DFT results

MgCl2(10-14), reaction Mg(OCH3)* + Cl* → Mg vacancy + MgCl(OCH3)(g) at a top Mg atom (originally bonded to 5 Cl), 1.56 nm² cell by r2SCAN+rVV10 (remark: not checked against measurements) -> desorption energy (E_des) of the etch product 4.02 eV
gas-phase dissociation CoCp(CO) → CoCp + CO by B2GP-PLYP-D3(BJ)//ωB97X-D3(BJ) (remark: not checked against measurements) -> dissociation energy at 0 K 2.09 eV
bixbyite In2O3 (Ia-3), yttrium dopant on an indium site (Y_{In}), charge +1, spin 1/2, on the In site with 6 O at a mean 2.19 Å, about C2 symmetry, nucleus: In with 6 O at 2.16 to 2.24 Å, 2.24 Å from the atom with the most spin, mean of 2 alike by r2SCAN on HSE06 geometries -> indium-115 quadrupole coupling constant eQV_zz/h 143 MHz, Voronoi spin population of the atom -0.004 electrons
Cu (Fm-3m), In replacing Cu at the peak of the γ-surface path for a 1/2[1-10] displacement on (110) by RPBE on r2SCAN geometries (remark: not checked against measurements) -> ΔE_seg (site adjacent to the fault plane, nearest position, negative = segregation favored) -0.133 eV, ΔE_seg (most favorable site near the fault, negative = segregation favored) -0.133 eV
O vacancy in the interfacial region of orthorhombic Hf0.5Zr0.5O2(100) on amorphous SiO2, 5.0 Å into the amorphous SiO2 from interface 1, total charge 0, reaction: Si-Si + a free H atom → Si• + H-Si, or a bridge of H by r2SCAN (remark: one path at one site in one model; may include a change elsewhere in the stack; not checked against measurements) -> reverse activation energy 1.54 eV
W native oxide, modeled as a-WO3 with 4.1 OH/nm², HfCl4 adsorbed on a full inhibitor layer of acetic acid (bound by AcOH + OH* → C2H3O2* + H2O; 3.4 per nm²), 1.46 nm² cell by ωB97M-V//r2SCAN+rVV10 (remark: not checked against measurements; one patch of a glass that a learned potential made) -> adsorption energy for molecular (undissociated) adsorption, negative if favourable -1.57 eV
ZrO2 (Pca21), Cd on Zr's site by HSE06 (remark: this charge state isn't settled) -> dNN(Cd–O) at q = +2 2.16 angstrom, Cd off-site displacement, q = +2 0.12 angstrom
dried a-SiO2 with strained, exposed Si sites and 1.4 free OH/nm², reaction PH3 → PH2* + H* (opening one of the surface's Si-O bonds), 1.45 nm² cell by r2SCAN+rVV10 (remark: not checked against measurements; one patch of a glass that a learned potential made; the slab has a lower form) -> E(adsorbed products) − E(separated reactants), with the surface annealed -0.67 eV
elementary step Al(CH3)2Cl* → Al(CH3)2* + Cl* on the Al-terminated (001) surface of θ-phase CuAl2 at a preadsorbed N coverage of 10.9 nm⁻², 1.46 nm² cell by RPBE//rev-vdW-DF2 (remark: the surface itself rearranges; may include a further rebuilding of the surface; any barrier to entering the layer is left out) -> apparent activation energy relative to the gas-phase reactant -0.45 eV
tetragonal (P42/nmc) HfO2:Al,F with Al at a cation-site fraction of 6.25% and F at an anion-site fraction of 3.12%, stress-free, one quasi-random Hf30Al2O62F2 cell by r2SCAN+rVV10 -> mean Bader charge on Al atoms 2.60 e, mean Bader charge on Hf atoms 2.74 e, mean Bader charge on O atoms -1.38 e, mean Bader charge on F atoms -0.84 e
amorphous indium gallium oxide with an atomic In:Ga ratio of 1:5, O atom (bonded to 3 Ga at 1.84 to 1.97 Å), defect-free, quenched sample 1 by r2SCAN (remark: such values missed their lab check; a learned potential made the glass) -> electric quadrupole coupling constant C_Q of the O-17 nucleus 4.73 MHz, asymmetry ηQ of the quadrupole coupling tensor 0.36
H:InP(001)-2×2, neutral Sb atom on P's site, one H on each dimer, 1.39 nm² cell by RPBE//r2SCAN+rVV10 (remark: r2SCAN+rVV10 missed its lab check) -> segregation energy from the ninth atomic layer to the top atomic layer (a covered site) (negative if favourable) -0.05 eV, segregation energy from the ninth atomic layer to the top atomic layer (a threefold site next to one anion) (negative if favourable) -0.74 eV, segregation energy from the ninth atomic layer to the third atomic layer (negative if favourable) -0.45 eV, segregation energy from the ninth atomic layer to the fifth atomic layer (negative if favourable) -0.04 eV, segregation energy from the ninth atomic layer to the seventh atomic layer (negative if favourable) -0.08 eV
a-InGaZnO4, O atom (bonded to 2 In and 1 Ga; 2.70 Å from the defect) at interstitial H (charge +1; as a hydroxyl; nearest metals Zn at 2.3 Å, Zn at 2.4 Å, Zn at 2.5 Å, In at 2.5 Å and In at 2.7 Å) by r2SCAN (remark: such values missed their lab check; a learned potential made the glass) -> electric quadrupole coupling constant C_Q of the O-17 nucleus -4.14 MHz, asymmetry ηQ of the quadrupole coupling tensor 0.72
gaseous Ru(C11H18)(cod) (C11H18 has SMILES C=C(CC(C)=C([CH2-])C)[C-](C)C), from the crystal with space group P21/c, 4 formula units per primitive cell by rev-vdW-DF2 -> μ 1.76 D, ⟨Ru–C⟩ 2.243 angstrom
bare Ru(0001), reaction Ta(NMe2)5 → C10H29N5Ta* + H* (by C-H scission; Ta(NMe2)5 = pentakis(dimethylamido)tantalum) at a full inhibitor layer of aniline (bound by aniline → C6H6N* + ½ H2; 1.9 per nm²), 1.57 nm² cell by rev-vdW-DF2//r2SCAN+rVV10 (remark: not checked against measurements; a product has no bond to the surface, and might desorb) -> ΔE_rxn (separated reactants → adsorbed products) -0.31 eV
bare W(110), reaction Mo(PhEt)2 → C16H19Mo* + H* (by C-H scission; Mo(PhEt)2 = bis(ethylbenzene)molybdenum) at a full inhibitor layer of acetylacetone (enol) (bound by Hacac → C5H7O2* + ½ H2; 2.7 per nm²), less one molecule per cell,, 1.48 nm² cell by optB88-vdW//r2SCAN+rVV10 (remark: not checked against measurements) -> transition-state level, with the zero of energy at the separated reactants -0.74 eV, activation barrier relative to the adsorbed state 0.07 eV, transition-state energy difference between the inhibited and uninhibited surfaces (inhibited − uninhibited, each at its best site) 2.15 eV, ΔE_rxn (separated reactants → adsorbed products) -1.81 eV
pristine CoSi2(111) terminated by a complete Si–Co–Si triple layer, surface Si atom (bonded to 3 Co and 3 Si, and to O of the adsorbate; 0.1 Å below the adsorbate-free surface's top heavy atom) beside intact adsorbed EtOH, coverage 0.91 per nm² by r2SCAN ΔSCF on r2SCAN+rVV10 geometries (remark: its lab check passed, but had no case like this) -> Si 2p3/2 binding energy (referenced to the Fermi level, calibrated to one measured line) 99.66 eV, EB(Si 2p3/2) − EB(substrate Si 2p3/2) 0.27 eV, Si 2p3/2 XPS shift due to initial-state effects, measured from the substrate's own peak 0.31 eV, Si 2p3/2 core-level shift from the substrate line (final-state part only) -0.04 eV
amorphous MoO3 with 4.1 OH/nm² (model of the native oxide on Mo), reaction O-H* + MoO2Cl2 → O-MoO2Cl* + HCl at a full inhibitor layer of aniline (bound by aniline + OH* → C6H6N* + H2O; 2.7 per nm²), 1.46 nm² cell by HSE06-D3(BJ)//r2SCAN+rVV10 (remark: not checked against measurements; one patch of a glass that a learned potential made) -> ΔE_rxn (separated reactants → adsorbed products) -0.61 eV, net reaction energy with reactants and products at infinite separation -0.22 eV
AlH2(N(CH3)3) on the Al-termination of Al3Ti(110) by rev-vdW-DF2 -> minimum bond length from adsorbed-species aluminum to surface titanium 2.63 angstrom, minimum Al-Al bond length between adsorbate and surface 2.65 angstrom, minimum bond length from adsorbed-species hydrogen to surface aluminum 1.83 angstrom, length of the Al–N bond in the adsorbed state 2.09 angstrom, length of the C–N bond in the adsorbed state 1.49 angstrom, length of the Al–H bond in the adsorbed state 1.78 angstrom
gas-phase reaction Ru(tmm)(CO)2 + HOSiH2OSiH2OH → RuH(OSiH2OSiH2OH)(tmm)(CO)2, second reactant: a molecular model of a pair of neighbouring silanols; surface modeled: silica; tmm: trimethylenemethane by ωB97X-D3(BJ) -> triplet-path activation entropy from the free reactants (298 K, 1 bar) -172.7 J/(mol K), vibrational zero-point energy of the triplet transition state relative to that of the isolated reactants -19.3 kJ/mol
amorphous 5:1:3 indium-gallium-zinc oxide, In atom (bonded to 6 O; 3.71 Å from the defect) at an O vacancy holding two H (charge +2; as one H on metal and a hydroxyl; the missing O was bonded to 3 In and 1 Zn; nearest metals In at 2.1 Å, In at 2.1 Å, In at 2.6 Å, Zn at 2.7 Å and In at 3.6 Å) by r2SCAN (remark: not checked against measurements; a learned potential made the glass; includes a lasting rearrangement of the glass; without the cell's charged background, about 0.2 eV higher per unit of positive charge; with the core hole its sign may differ) -> initial-state In 1s core-level shift (CLS) from the mean In binding energy in the defect-free film 0.22 eV, change in the atom's initial-state In 1s binding energy on introducing the defect 0.04 eV
clean GaAs(110), surface Ga atom (bonded to 3 As; 0.7 Å below the surface's top heavy atom; one of 6 alike) by PBEsol ΔSCF on r2SCAN+rVV10 geometries -> EB(Ga 2p3/2) − EB(substrate Ga 2p3/2) 0.27 eV
zincblende BP, fluorine at an interstitial site (F_{i}), charge +1 by r2SCAN (remark: rough, as an atom is too loosely held to be harmonic; its structure depends on the supercell's size) -> smallest eigenvalue of the on-site force-constant matrix of F 1.6 eV/Å², on-site force constant of F along the intermediate principal axis 5.7 eV/Å², largest eigenvalue of the on-site force-constant matrix of F 34.6 eV/Å²
bare TiN(100), reaction aniline → C6H6N* + H* (by C-H scission, on the surface's metal atoms), 1.16 nm² cell by r2SCAN+rVV10 -> Bader charge on the reacting C atom in the transition state -0.24 e, Bader charge on the reacting H atom in the transition state -0.28 e